cobalt ruthenium palladium silicide (Co3RuPd4Si4) [#121] by HSE06 (remark: doubtful: the cell and its end members may not have kept one structure) -> energy of mixing from CoPdSi and RuPdSi in the P4/nmm structure -118.5 meV/atom